Computed values

With PBE0-D3(BJ)//ωB97X-D3(BJ), we obtain for the gas-phase dissociative ionization e⁻ + Zr(OtBu)2 → Zr(OtBu)⁺ + OtBu + 2 e⁻ (remark: not checked against measurements) a thermochemical threshold at 0 K of 10.61 eV.

With B2GP-PLYP-D3(BJ)//ωB97X-D3(BJ), we obtain for the gas-phase ion-pair formation e⁻ + SnF3Br → SnF3⁺ + Br⁻ + e⁻ (remark: not checked against measurements) a thermochemical threshold at 0 K of 9.97 eV.